DFT results

At the rev-vdW-DF2//r²SCAN+rVV10 level, GaEt3 adsorbed on α-quartz SiO2(0001) with 9.7 geminal silanols per nm² (undissociated, 0.70 molecules/nm²) (remark: the same calculation in r2SCAN+rVV10 missed its lab check) shows an adsorption energy (negative if bound) of -0.68 eV.